Calculated properties

Within TASK, a near-interfacial V_O defect (neighbor substitution: 2 Hf → 2 Al) in the all-amorphous HfO₂/InGaZnO₄ heterostructure (d_int = 5.7 Å (in a-HfO₂, from interface #1)) (remark: one site in one model; one charge is only metastable; the glass itself may hold the carrier; the defect moves or rebonds away from this site; the same calculation in HSE06 missed its lab check) is found to have a thermodynamic charge-state transition energy (+1/0) measured from the valence band top of amorphous InGaZnO₄ of -0.08 eV.
The etch step *RuO2Cl + *Cl → RuO2Cl2(g) (the Ru is an adatom, and takes Cl from the terrace) on Cl-covered Ru(101̄0) (6.5 Cl atoms per nm² on the terrace) (surface area of 0.92 nm² per cell) was studied in RPBE//r²SCAN+rVV10 (remark: not checked against measurements; its electronic state is in doubt; r2SCAN+rVV10's magnetism here may be an artefact; the product is barely a minimum), where its E_rxn to the adsorbed product state equals 1.00 eV and its energy of the desorbed gaseous product relative to its adsorbed state equals 1.95 eV.
adsorbed Ir(C₂H₄) on Ir(111) with preadsorbed N at 5.8 atoms/nm² (in-plane cell area 1.03 nm²) was studied in RPBE//rev-vdW-DF2 (remark: the same calculation in rev-vdW-DF2 missed its lab check on clean surfaces), where its formation energy w.r.t. Ir(s) + CH₄(g) + H₂(g) equals 2.96 eV and its ΔΔE_ads vs. clean surface (positive = weaker binding) equals 0.47 eV.
Within r²SCAN+rVV10, a surface Hf atom (bonded to 3 O and 4 F, and to F of the adsorbate; 2.0 Å below the adsorbate-free surface's top heavy atom) beside reacted SF4 (split into F3S (with no bond to the surface) and F (on Hf)) on fluorinated monoclinic HfO2(-111), with 18.3 F per nm² (coverage 0.76 per nm²) (remark: the surface is metastable, as it has a lower form; other products may be lower) is found to have a d_min(Hf–O) of 1.98 Å, a maximum bond distance r_max(Hf–O) of 2.28 Å, a d_min(Hf–F) of 2.05 Å, a maximum bond distance r_max(Hf–F) of 2.45 Å and a r(Hf_surf–F_ads) of 2.04 Å.
Within HSE06 ΔSCF on r²SCAN+rVV10 geometries, a surface Si atom (bonded to 2 F and 2 O, and to O of the adsorbate; 1.2 Å below the adsorbate-free surface's top heavy atom) beside intact adsorbed MeOH on α-quartz SiO2(0001) with 9.7 F per nm² (coverage 0.70 × 10¹⁴ cm⁻²) (remark: its lab check passed, but had no case like this) is found to have a BE(Si 2p3/2) relative to E_vac of the surface prior to adsorption (single-line experimental calibration) of 110.25 eV and a binding energy offset of the silicon 2p3/2 photoemission peak from the substrate's own peak of 0.49 eV.
Vanadium diffusion by exchange with a vacancy in WC (tungsten carbide) (P6̄m2, #187) (substitutional on the W site, paired with V_W) was studied in optB86b-vdW on r²SCAN geometries (remark: the same calculation in r2SCAN missed its lab check), where its Ea for diffusion at constant cv equals 3.57 eV.
C interstitial near the interface of SiO₂ on both c-plane faces of 4H-SiC (model no. 3) (0.9 Å into the amorphous SiO2 from interface 1, the Si face, (0001), of 4H-SiC against SiO2, bonded to 1 C + 1 H at charge +2, bonded to 1 C + 1 H + 1 Si at charge -2) was studied in HSE06 (remark: one site in one model; one charge is only metastable; the defect moves or rebonds away from this site; this method missed its lab check), where its thermodynamic charge-state transition energy (-1/-2) measured from the valence band top of amorphous SiO₂ equals 6.36 eV and its conduction band minimum of amorphous SiO₂ minus the (-1/-2) charge transition level equals 1.11 eV.
The reaction Nb-O + NH3 → Nb-NH2 + H-O of one molecule with one Nb-O bond in a-Nb₂O₅ (average of 3 typical bonds) was studied in r²SCAN+rVV10 (remark: barely checked against measurements; a learned potential made the glass; probably about 0.2 eV too low, to judge by coupled cluster on molecules; the search is unsure in glasses with a metal; at some sites the attacked bond doesn't fully break), where its transition state energy ETS (referenced to the free gas and pristine glass) equals 1.47 eV.